Compound & Symmetry & Theory & Result \\
\hline
CuSb$_{3}$Ti$_{2}$ & P$\bar{4}$m2, #115 & r2SCAN meta-GGA & density ρ 7.34 g/cm^3; energy above the lowest-energy combination of other phases 70 meV/atom; energy of cohesion 3.80 eV atom⁻¹; D(E$_{F}$) 0.61 per eV per atom \\
Ag$_{5}$Cd$_{3}$ & Cmmm, #65 & r2SCAN+rVV10 & density ρ 10.13 g/cm^3; energy above the lowest-energy combination of other phases 2 meV/atom; energy of cohesion 2.54 eV atom⁻¹; D(E$_{F}$) 0.27 per eV per atom \\
Mn2VGe & Fm-3m & r2SCAN+rVV10 & density ρ 7.05 g/cm^3; energy above the lowest-energy combination of other phases -1 meV/atom; energy of cohesion 4.24 eV atom⁻¹; D(E$_{F}$) 0.26 per eV per atom \\
F$_{2}$HNO$_{3}$Xe & Pnma, #62 & r2SCAN+D4 & density ρ 3.33 g/cm^3; energy above the lowest-energy combination of other phases 142 meV/atom \\